Simulation summary

crystal, case, method, remark, result
an isolated pair of neutral Co and Ag atoms, "lowest electronic state found, head-on collision, by centre-of-mass energy", scalar-relativistic PBE0, not checked against measurements, classical turning point at 1000 eV 0.607 Å; classical turning point at 3000 eV 0.4341 Å
isolated neutral As–I diatomic system, "lowest electronic state found, head-on collision, vs. center-of-mass energy", scalar-relativistic r²SCAN, not checked against measurements, classical turning point at 1 eV 1.962 Å; classical turning point at 3 eV 1.877 Å; classical turning point at 10 eV 1.700 Å; classical turning point at 30 eV 1.470 Å; classical turning point at 100 eV 1.171 Å; classical turning point at 300 eV 0.914 Å
isolated neutral Mo–W diatomic system, "lowest electronic state found, head-on collision, vs. center-of-mass energy", scalar-relativistic PBE0, "not checked against measurements; lacks spin-orbit coupling, which matters here", classical turning point at 1 eV 1.670 Å; classical turning point at 3 eV 1.618 Å; classical turning point at 10 eV 1.508 Å; classical turning point at 30 eV 1.356 Å; classical turning point at 100 eV 1.145 Å
isolated neutral Na–Mg diatomic system, "lowest electronic state found, head-on collision, vs. center-of-mass energy", scalar-relativistic PBE0, not checked against measurements, classical turning point at 1000 eV 0.3363 Å; classical turning point at 3000 eV 0.2037 Å
isolated neutral Ti–Nb diatomic system, "lowest electronic state found, head-on collision, vs. center-of-mass energy", scalar-relativistic ωB97M-V, not checked against measurements, classical turning point at 1000 eV 0.576 Å; classical turning point at 3000 eV 0.3964 Å
isolated neutral Zn–Zr diatomic system, "lowest electronic state found, head-on collision, vs. center-of-mass energy", scalar-relativistic Hartree-Fock, not checked against measurements, classical turning point at 1 eV 2.339 Å; classical turning point at 3 eV 2.051 Å; classical turning point at 10 eV 1.693 Å; classical turning point at 30 eV 1.373 Å; classical turning point at 100 eV 1.064 Å; classical turning point at 300 eV 0.820 Å
isolated neutral Cd–Bi diatomic system, "lowest electronic state found, head-on collision, vs. center-of-mass energy", scalar-relativistic MP2, "not checked against measurements; lacks spin-orbit coupling, which matters here", classical turning point at 1 eV 2.413 Å; classical turning point at 3 eV 2.113 Å; classical turning point at 10 eV 1.830 Å; classical turning point at 30 eV 1.570 Å; classical turning point at 100 eV 1.288 Å
an isolated pair of neutral Mg and Re atoms, "lowest electronic state found, head-on collision, by centre-of-mass energy", scalar-relativistic r²SCAN, not checked against measurements, classical turning point at 300 eV 0.769 Å; classical turning point at 1000 eV 0.543 Å; classical turning point at 3000 eV 0.3754 Å
an isolated pair of neutral Cl and Y atoms, "lowest electronic state found, head-on collision, by centre-of-mass energy", scalar-relativistic PBE0, not checked against measurements, classical turning point at 1000 eV 0.538 Å; classical turning point at 3000 eV 0.3654 Å
isolated neutral B–Sr diatomic system, "lowest electronic state found, head-on collision, vs. center-of-mass energy", scalar-relativistic CCSD(T), not checked against measurements, classical turning point at 1000 eV 0.3721 Å; classical turning point at 3000 eV 0.2243 Å
isolated neutral Ti–V diatomic system, "lowest electronic state found, head-on collision, vs. center-of-mass energy", scalar-relativistic PBE0, not checked against measurements, classical turning point at 1000 eV 0.4944 Å; classical turning point at 3000 eV 0.3311 Å
isolated neutral Ga–Kr diatomic system, "lowest electronic state found, head-on collision, vs. center-of-mass energy", scalar-relativistic LDA, not checked against measurements, classical turning point at 1000 eV 0.602 Å; classical turning point at 3000 eV 0.4181 Å
an isolated pair of neutral Ge and Cs atoms, "lowest electronic state found, head-on collision, by centre-of-mass energy", scalar-relativistic Hartree-Fock, not checked against measurements, classical turning point at 1 eV 2.517 Å; classical turning point at 3 eV 2.265 Å; classical turning point at 10 eV 1.869 Å; classical turning point at 30 eV 1.537 Å; classical turning point at 100 eV 1.192 Å; classical turning point at 300 eV 0.917 Å
isolated neutral B–Si diatomic system, "lowest electronic state found, head-on collision, vs. center-of-mass energy", scalar-relativistic ωB97M-V, not checked against measurements, classical turning point at 1 eV 1.415 Å; classical turning point at 3 eV 1.340 Å; classical turning point at 10 eV 1.177 Å; classical turning point at 30 eV 0.933 Å; classical turning point at 100 eV 0.647 Å; classical turning point at 300 eV 0.4469 Å
isolated neutral F–Ru diatomic system, "lowest electronic state found, head-on collision, vs. center-of-mass energy", scalar-relativistic LDA, not checked against measurements, classical turning point at 1000 eV 0.4602 Å; classical turning point at 3000 eV 0.3011 Å
isolated neutral C–Cd diatomic system, "lowest electronic state found, head-on collision, vs. center-of-mass energy", scalar-relativistic ωB97M-V, not checked against measurements, classical turning point at 1 eV 1.697 Å; classical turning point at 3 eV 1.562 Å; classical turning point at 10 eV 1.337 Å; classical turning point at 30 eV 1.092 Å; classical turning point at 100 eV 0.831 Å; classical turning point at 300 eV 0.626 Å
an isolated pair of neutral Na and Tl atoms, "lowest electronic state found, head-on collision, by centre-of-mass energy", scalar-relativistic LDA, not checked against measurements, classical turning point at 300 eV 0.782 Å; classical turning point at 1000 eV 0.550 Å; classical turning point at 3000 eV 0.3783 Å
an isolated pair of neutral Zn and Br atoms, "lowest electronic state found, head-on collision, by centre-of-mass energy", scalar-relativistic MP2, not checked against measurements, classical turning point at 1 eV 1.768 Å; classical turning point at 3 eV 1.674 Å; classical turning point at 10 eV 1.498 Å; classical turning point at 30 eV 1.280 Å; classical turning point at 100 eV 1.018 Å; classical turning point at 300 eV 0.803 Å
isolated neutral Ag–Sn diatomic system, "lowest electronic state found, head-on collision, vs. center-of-mass energy", scalar-relativistic r²SCAN, not checked against measurements, classical turning point at 1 eV 2.015 Å; classical turning point at 3 eV 1.909 Å; classical turning point at 10 eV 1.718 Å; classical turning point at 30 eV 1.492 Å; classical turning point at 100 eV 1.227 Å; classical turning point at 300 eV 0.972 Å
isolated neutral Ar–Ni diatomic system, "lowest electronic state found, head-on collision, vs. center-of-mass energy", scalar-relativistic ωB97M-V, not checked against measurements, classical turning point at 1000 eV 0.4946 Å; classical turning point at 3000 eV 0.3299 Å
isolated neutral Sn–La diatomic system, "lowest electronic state found, head-on collision, vs. center-of-mass energy", scalar-relativistic PBE0, not checked against measurements, classical turning point at 1 eV 2.185 Å; classical turning point at 3 eV 2.080 Å; classical turning point at 10 eV 1.872 Å; classical turning point at 30 eV 1.612 Å; classical turning point at 100 eV 1.286 Å; classical turning point at 300 eV 1.006 Å
isolated neutral Te–Ir diatomic system, "lowest electronic state found, head-on collision, vs. center-of-mass energy", scalar-relativistic r²SCAN, not checked against measurements, classical turning point at 300 eV 1.014 Å; classical turning point at 1000 eV 0.760 Å; classical turning point at 3000 eV 0.560 Å
isolated neutral W–Bi diatomic system, "lowest electronic state found, head-on collision, vs. center-of-mass energy", scalar-relativistic CCSD(T), "not checked against measurements; lacks spin-orbit coupling, which matters here", classical turning point at 1 eV 2.069 Å; classical turning point at 3 eV 1.986 Å; classical turning point at 10 eV 1.818 Å; classical turning point at 100 eV 1.304 Å
an isolated pair of neutral Nb and Ir atoms, "lowest electronic state found, head-on collision, by centre-of-mass energy", scalar-relativistic PBE0, "not checked against measurements; lacks spin-orbit coupling, which matters here", classical turning point at 1 eV 1.676 Å; classical turning point at 3 eV 1.634 Å; classical turning point at 10 eV 1.531 Å; classical turning point at 30 eV 1.378 Å; classical turning point at 100 eV 1.162 Å
an isolated pair of neutral Ti and Hg atoms, "lowest electronic state found, head-on collision, by centre-of-mass energy", scalar-relativistic ωB97M-V, not checked against measurements, classical turning point at 1000 eV 0.646 Å; classical turning point at 3000 eV 0.4594 Å
isolated neutral Mn–Rb diatomic system, "lowest electronic state found, head-on collision, vs. center-of-mass energy", scalar-relativistic ωB97M-V, not checked against measurements, classical turning point at 1000 eV 0.574 Å; classical turning point at 3000 eV 0.3964 Å
pair of neutral Ge atoms in vacuum, "lowest electronic state found, head-on collision, vs. center-of-mass energy", scalar-relativistic LDA, not checked against measurements, classical turning point at 1 eV 1.665 Å; classical turning point at 3 eV 1.593 Å; classical turning point at 10 eV 1.443 Å; classical turning point at 30 eV 1.243 Å; classical turning point at 100 eV 1.000 Å; classical turning point at 300 eV 0.796 Å
isolated neutral Cr–Mn diatomic system, "lowest electronic state found, head-on collision, vs. center-of-mass energy", scalar-relativistic LDA, not checked against measurements, classical turning point at 1000 eV 0.508 Å; classical turning point at 3000 eV 0.3451 Å
isolated neutral Rh–Pd diatomic system, "lowest electronic state found, head-on collision, vs. center-of-mass energy", scalar-relativistic CCSD(T), not checked against measurements, classical turning point at 100 eV 1.150 Å; classical turning point at 300 eV 0.919 Å; classical turning point at 1000 eV 0.696 Å
isolated neutral Rb–La diatomic system, "lowest electronic state found, head-on collision, vs. center-of-mass energy", scalar-relativistic CCSD(T), not checked against measurements, classical turning point at 1000 eV 0.701 Å; classical turning point at 3000 eV 0.4961 Å
isolated neutral H–Cu diatomic system, "lowest electronic state found, head-on collision, vs. center-of-mass energy", scalar-relativistic MP2, not checked against measurements, classical turning point at 1 eV 0.979 Å; classical turning point at 3 eV 0.912 Å; classical turning point at 10 eV 0.774 Å; classical turning point at 30 eV 0.603 Å; classical turning point at 100 eV 0.4193 Å; classical turning point at 300 eV 0.2816 Å
isolated neutral Be–Ba diatomic system, "lowest electronic state found, head-on collision, vs. center-of-mass energy", scalar-relativistic r²SCAN, not checked against measurements, classical turning point at 1 eV 2.087 Å; classical turning point at 3 eV 1.831 Å; classical turning point at 10 eV 1.479 Å; classical turning point at 30 eV 1.181 Å; classical turning point at 100 eV 0.855 Å; classical turning point at 300 eV 0.604 Å